Ti₆Ga₂N (titanium gallium nitride) (P4/mmm, tetragonal), Hg(Ga), on 1 of 8 sublattice sites; DFT-LDA (remark: doubtful: it includes the strain energy of another functional's geometry); substitution energy E_sub: 0.4 eV